When InCaKCl4 (I4mm) is calculated with r2SCAN+rVV10, the volume per atom is 31.1 A^3/atom.
We ran r2SCAN+rVV10 on KCmGeS4 (P21) and found that its heat of formation is -1.42 eV per atom.
We ran r2SCAN on ZrCuSiAs-type LaMnAsO (P4/nmm) and found that its average manganese spin moment with its induced spin polarisation included is 4.6 Bohr magnetons.
When Li2Cu2HfS4 (C2/m) is calculated with r2SCAN, the hole mass along the b-axis is 0.39 m0, the hole effective mass at 9 degrees from the crystallographic a direction is 2.0 m0 and the hole mass 9° off the ab-plane normal is 9.7 m0.
We ran r2SCAN+rVV10 on C8H14B2F8N2 (P21/c) and found that its hole mass along the b-axis is 17 m0.
We ran r2SCAN on Co4Ca3Si4 (I-43m) and found that its stiffness coefficient c11 is 206 GPa, its stiffness coefficient c12 is 67.4 GPa and its stiffness coefficient c44 is 58.3 GPa.
We ran r2SCAN shifted to the HSE06 gap on Sn2IF3 (C2221) and found that its index of refraction for a-polarized light (589 nm) is 2.31, its index of refraction along b at a wavelength of 589 nm is 2.14 and its c-axis refractive index at 589 nm is 2.30.
When MnCa2N3 (Cmce) is calculated with r2SCAN, the net spin moment is 0.00 μB per atom.